With r2SCAN, we obtain for La₃Ir₂Zn₉ (space group Immm) a cell volume per atom of 18.8 Å³ per atom.
Calculations on K₂PuSnS₄ (space group P2/m) with r2SCAN+rVV10 yield a cell volume per atom of 26.3 Å³ per atom.
Calculations on Li₃GaAs₂ (space group Ibam) with r2SCAN yield a c-axis hole mass mh,c of 0.33 m₀, a hole effective mass along [100] of 0.45 m₀ and a m*h,b of 1.1 m₀.
Calculations on CaRu₂Sn₂B (space group P4/mmm) with r2SCAN yield a R at λ = 450 nm of 41 %, a R at λ = 550 nm of 39 %, a R at λ = 633 nm of 43 % and a R at λ = 650 nm of 43 %.